DFT results

With r²SCANh, we obtain for VCuO4 (C2/c) a computed minimum direct band gap of 1.58 eV, a volumetric mass density of 3.99 g/cm³ and an E_compound − E_competing phases of 158 meV atom⁻¹.

Calculations on pyrite-type CdS2 with hybrid DFT (HSE06) yield a computed minimum direct band gap of 2.50 eV and a computed SOC-corrected band gap of 2.21 eV.

Calculations on T2-Al2MgC2 with HSEsol yield a computed minimum direct band gap of 3.82 eV, a volumetric mass density of 3.03 g/cm³ and an E_compound − E_competing phases of -21 meV atom⁻¹.

Calculations on BiAsO4 (I41/amd) with hybrid DFT (HSE06) yield a computed minimum direct band gap of 4.92 eV and a computed SOC-corrected band gap of 4.02 eV.

Calculations on In2SeS2 (Cm) with hybrid DFT (HSE06) yield a computed minimum direct band gap of 1.76 eV.

Calculations on Y2HgSe2S2 (P-3m1) with hybrid DFT (HSE06) yield a computed minimum direct band gap of 2.96 eV and a computed SOC-corrected band gap of 2.66 eV.

With hybrid DFT (HSE06), we obtain for Ba3GeI2 (C2/m) a computed minimum direct band gap of 0.84 eV and a computed SOC-corrected band gap of 0.63 eV.

With hybrid DFT (HSE06), we obtain for PbBi6O20P4 (P-1) a computed minimum direct band gap of 4.85 eV, a volumetric mass density of 7.29 g/cm³ and an E_compound − E_competing phases of -14 meV atom⁻¹.